A neutral Zr vacancy (20-fold site) in ZrFeCo2 (C2/m) (36-atom cell, from the pure elements) was studied in r2SCAN+rVV10 (remark: doubtful: it includes the strain energy of another functional's geometry), where its defect formation energy equals 3.55 eV.

A V_Ca^× center in Ca3ZrTa3N8 (R-3m) (cell size N_atoms = 30) was studied in HSE06 hybrid DFT, where its DOS within ~0.4 eV of EF equals 0.000 states/eV per atom.

NiAs-type titanium monoselenide was studied in mBEEF, where its DOS within ~0.4 eV of EF equals 0.663 states/eV per atom.

Within HSE12s, HfZrTiS6 (Cm) is found to have a calculated direct gap Eg,dir of 1.538 eV.

Within SevenNet-l3i5 (machine-learned potential), a W_Nb^× center (site 2 of 4) in Nb4W3 (P1) (W-rich environment, 35 atoms per supercell) is found to have a defect formation energy of -0.23 eV.

Within HSE06 hybrid DFT, a Rh_Mo center (site 2 of 2) in β′-molybdenum(VI) oxide (P2_1/c) (1 out of 8) (remark: doubtful: the cell isn't fully relaxed) is found to have a substitution energy of 7.87 eV.

Zr6Al2P (P-62m) was studied in r2SCAN meta-GGA, where its mean atomic volume equals 20.5 Å³ per atom.

Within rev-vdW-DF2, a Li_i^× center in Sn4Ge3 (P1) (Ge-rich environment, 28 atoms per supercell) is found to have a defect formation energy of -0.36 eV.

Within HSE06 hybrid DFT, TiHg (P4/mmm) (remark: doubtful: it includes the strain energy of another functional's geometry) is found to have a ΔHf of -0.16 eV atom⁻¹.

Within HSEsol, a V_In^× center in CsK2InCl6 (R3) (cell size N_atoms = 40) is found to have a calculated maximum gap around the Fermi energy of 2.460 eV, a calculated ε(lowest unoccupied) − ε(highest occupied) of 2.460 eV, a net magnetic moment of the simulation cell (spin only) of 3 Bohr magnetons and a largest on-site spin moment of 0.456 Bohr magnetons.

A Sr_Te^× center in strontium tellurate (C2/c) (cell size N_atoms = 24) was studied in r2SCAN+SOC, where its net magnetic moment of the simulation cell (spin only) equals 3.999 Bohr magnetons, its largest on-site spin moment equals 1.005 Bohr magnetons and its largest orbital moment magnitude on any atom equals 0.001 Bohr magnetons.

Within HSE06 hybrid DFT, Rb2Li2Zn2TeS3 (C2) is found to have an electron band mass of 0.25 m0.

Within r2SCAN meta-GGA, a Ga_Zn center (next to 3 Pd) in Ba4PdCuZn2 (P-6m2) (1 out of 8) is found to have a DOS within ~0.4 eV of EF of 0.848 states/eV per atom.

an ordered Ta0.5Nb1.5C(1 0 0) slab (Pmn2_1) (9.2 Å thick film) was studied in PET-OMat-S (machine-learned potential), where its surface energy per unit area equals 2.99 J m-2.

A C_B center in BaIr2BP (I4mm) (1 out of 5) was studied in r2SCAN+SOC, where its DOS within ~0.4 eV of EF equals 0.250 states/eV per atom.

Within DFT-LDA, Mn3Fe8Si5 (Pm-3m) (remark: doubtful: it includes the strain energy of another functional's geometry) is found to have a ΔHf of -0.51 eV atom⁻¹.

Pd3NiGe8 (C2) was studied in DFT (PBEsol), where its ΔHf equals -0.27 eV atom⁻¹.

Cu2ZnGa2Se2S3 (Cm) was studied in DFT (PBEsol), where its median energy of optical transitions equals 4.504 eV and its Cu2ZnGa2S5–Cu2ZnGa2Se5 mixing energy (Cm endmembers as reference) equals 7.153 meV per atom.

Within MACE-MPA-0 (machine-learned potential), a Ni_C^× center in Ni3AuC (Pm-3m) (35-atom simulation cell, with respect to the elemental phases) (remark: doubtful) is found to have a defect formation energy of 1.67 eV.

Within r2SCAN meta-GGA, an Al_Ga center in In2GaSb3 (P2_1) (1 out of 4) is found to have a lattice parameter along the a axis of 4.517 Å, a b-axis lattice constant of 7.455 Å, a cell parameter along the c axis of 11.97 Å, a ⟨d⟩ from the doped site to its 4 NNs of 2.688 Å and a ΔV_atom/V_atom of 0.086 %.

a Fr2ThI6(10-10) slab (P-3m1) (14.5 Å thick film) was studied in DFT-LDA (remark: doubtful: it includes the strain energy of another functional's geometry), where its surface energy per unit area equals 0.10 J m-2.

Within r2SCAN meta-GGA, RbKTeBr4I2 (Cm) is found to have a mean atomic volume of 38.7 Å³ per atom.

Sn substituting for Nb in D022 NbAl3 (I4/mmm) (1 in 9) was studied in OFR2, where its DOS within ~0.4 eV of EF equals 0.294 states/eV per atom.

Ag2Cu4Al (R3m) was studied in mBEEF, where its calculated electronic band gap equals 0.00 eV.

AuCoS2 (P6_3/mmc) was studied in DFT (PBEsol), where its polycrystalline shear modulus in the Voigt-Reuss-Hill approximation equals 45.90 GPa, its modulus of elasticity (Hill average) equals 122.8 GPa, its C11 equals 174.0 GPa, its C12 equals 68.28 GPa and its C13 equals 88.36 GPa.

A S_Hf^× center (next to 4 S and 2 Se) in Hf2VS3Se3 (P1) (36-atom simulation cell, with respect to the elemental phases) was studied in rVV10, where its defect formation energy equals 5.14 eV.

Within AM05, a Sr3Cu2In4(1 1 0) slab (C2/m) (12.9 Å thick film) (remark: doubtful: the cells may differ in a second way, such as a distortion that only some of them made, so their differences needn't come from the stated change) is found to have a DOS within ~0.2 eV of EF of 0.714 states/eV per atom.

Within optB88-vdW, the (001) surface of CaIrInGa2Al (Pmma) (21.3 Å film) is found to have an E_vac − EF of 3.38 eV.

Within DFT (PBEsol), TiCo4Au (F-43m) (remark: doubtful) is found to have a DOS within ~0.4 eV of EF of 1.228 states/eV per atom, a DOS spin polarization near EF of -62.02 % and a largest on-site spin moment of 1.433 Bohr magnetons.

A neutral Nb-on-W antisite in Ta3NbW2Ru2 (Pmm2) (32-atom cell, from the pure elements) was studied in r2SCAN meta-GGA, where its defect formation energy equals 0.14 eV.

Ba2Y2Te3SeH2 (Fmmm) was studied in r2SCAN meta-GGA, where its mean atomic volume equals 30.2 Å³ per atom.

A P_C center (site 2 of 8) in Ti3Si5C8 (P3m1) (with 3.12% phosphorus) was studied in AM05, where its calculated maximum gap around the Fermi energy equals 0.784 eV and its calculated ε(lowest unoccupied) − ε(highest occupied) equals 0.000 eV.